{"formula": "MgRhZr", "sg": "P4/nmm, No. 129", "xc": "LDA", "atomic volume [Å3/atom]": 17.4}
{"formula": "selenious anhydride", "sg": "P2₁2₁2₁, No. 19", "xc": "r²SCAN", "remark": "doubtful: two programs disagree under PBEsol", "calculated band gap [eV]": 3.75}
{"formula": "AuBrCs₂", "sg": "R-3m, No. 166", "xc": "GGA-PBEsol", "E_f [eV atom⁻¹]": -1.01}
{"formula": "C₆Si₅W", "sg": "P3m1, No. 156", "xc": "HSE", "remark": "without LO-TO splitting", "highest optical phonon frequency at Γ [cm-1]": 923}